DFT results

Crystal & Space group & Case & Method & Remark & Mean Fermi velocity [×10⁵ m/s] \\
\hline
cubic BaPtP & P2$_{1}$3 & cell and coordinates from the r²SCAN meta-GGA & DFT-HSE06 & - & 3.51 \\
cubic Li$_{2}$AuSn & F-43m & cell and coordinates from the r²SCAN meta-GGA & DFT-r2SCAN & - & 11.4 \\
orthorhombic LaPtSi$_{2}$ & Cmcm & after r2SCAN structural relaxation, unit cell with c < a < b & DFT-PBEsol & - & 6.63 \\
NiAs-type niobium monosulfide & P6$_{3}$/mmc & cell and coordinates from the r²SCAN meta-GGA & DFT-PBEsol & the lattice has imaginary phonons at 295 K in one or more functionals & 6.14 \\
rhombohedral Mo$_{3}$S$_{3}$Br & R-3 & cell and coordinates from the r²SCAN meta-GGA & LAK & - & 1.68 \\
tetragonal BaMg$_{2}$Sn$_{2}$ & P4/nmm & cell and coordinates from the r²SCAN meta-GGA & r2SCAN+SOC & - & 9.48 \\
hexagonal Lu$_{5}$Sn$_{3}$ & P6$_{3}$/mcm & cell and coordinates from the r²SCAN meta-GGA & DFT-r2SCAN & - & 3.10 \\
hexagonal Zr$_{6}$CoAs$_{2}$ & P-62m & cell and coordinates from the r²SCAN meta-GGA & DFT-HSE06 & - & 4.49 \\